r²SCAN+rVV10 predicts that SiF4 on hydroxylated α-quartz SiO2(0001) with 9.7 geminal (Q2) silanols per nm² (undissociated, 0.70 molecules/nm²) (remark: this method missed its lab check) has a ΔE_ads (negative means binding) of -0.33 eV.
optB88-vdW//rev-vdW-DF2 gives the reaction CCCC* → 2 C2* on Al-terminated θ-CuAl2(001) (remark: not checked against measurements) a reaction energy relative to isolated adsorbed species, without coadsorbate interactions of -0.06 eV.
r²SCAN + T-matrix and Boltzmann transport gives a Fe interstitial in Al1 N1 (isotropic average, defect density 1e20 cm-3, +1 charge state, 3 unpaired spins, electron-phonon scattering not included) (remark: this method missed its lab check on dopants that give free carriers; the defect's scattering is probably a little low; leaves out scattering by the defect's spin or reorientation) a κ_lat(200 K) of 219 W/(m·K), a κ_lat(400 K) of 115 W/(m·K) and a κ_lat(600 K) of 81.4 W/(m·K).
HSE06 hybrid DFT gives N on O's site in β-Ga2O3 (space group C2/m) (charge 0, spin 1/2, on the O site with 3 Ga at a mean 1.87 Å, about Cs symmetry, nucleus: Ga with 4 O at 1.83 to 1.86 Å, 3.39 Å from the atom with the most spin, mean of 2 alike) a N↑ − N↓ in the atom's Voronoi cell of -0.001 electrons and a p-projected spin magnetization within the atom's PAW sphere of -0.001 electrons.